We ran r2SCAN+U on Mn2TiO6 (P-31m) and found that its αV/3 (r2SCAN+U, full QHA, 300 K) is 6.3 ×10⁻⁶ K⁻¹, its r²SCAN+U fraction of the positive part of CTE(300 K) compensated by modes with γi < 0 is 0.00 % and its r2SCAN+U lattice thermal conductivity divided by linear CTE at 300 K is 2.62 MW/m.
We ran r2SCAN+U on tetragonal MgO6TeTi (P42nm) and found that its αV/3 (r2SCAN+U, full QHA, 300 K) is 5.5 ×10⁻⁶ K⁻¹, its r²SCAN+U fraction of the positive part of CTE(300 K) compensated by modes with γi < 0 is 2 % and its r2SCAN+U lattice thermal conductivity divided by linear CTE at 300 K is 2.65 MW/m.
We ran r2SCAN+U on BaSrTh2V4O12 (Pm) and found that its αV/3 (r2SCAN+U, full QHA, 300 K) is 6.9 ×10⁻⁶ K⁻¹ and its r²SCAN+U fraction of the positive part of CTE(300 K) compensated by modes with γi < 0 is 0.00 %.
We ran r2SCAN+U on monoclinic Mn9Nd7O28 (Pm) and found that its αV/3 (r2SCAN+U, full QHA, 300 K) is 7.2 ×10⁻⁶ K⁻¹ and its r²SCAN+U fraction of the positive part of CTE(300 K) compensated by modes with γi < 0 is 0.00 %.
We ran r2SCAN+U on rock-salt manganese selenide and found that its αV/3 (r2SCAN+U, full QHA, 300 K) is 18.8 ×10⁻⁶ K⁻¹ and its r²SCAN+U fraction of the positive part of CTE(300 K) compensated by modes with γi < 0 is 0.00 %.
We ran r2SCAN+U on rhombohedral Ni5O15Sr6 (R32) and found that its αV/3 (r2SCAN+U, full QHA, 300 K) is 12.5 ×10⁻⁶ K⁻¹, its r²SCAN+U fraction of the positive part of CTE(300 K) compensated by modes with γi < 0 is 0.00 %, its minimum directional thermal expansion coefficient at 300 K (r2SCAN+U) is 9.1 ×10⁻⁶ K⁻¹ and its r2SCAN+U linear expansion coefficient αL along the direction of greatest thermal expansion at 300 K is 13.0 ×10⁻⁶ K⁻¹.
We ran r2SCAN+U on hexagonal Ba3Cr2MoO9 (P63/mmc) and found that its αV/3 (r2SCAN+U, full QHA, 300 K) is 10.3 ×10⁻⁶ K⁻¹ and its r²SCAN+U fraction of the positive part of CTE(300 K) compensated by modes with γi < 0 is 0.00 %.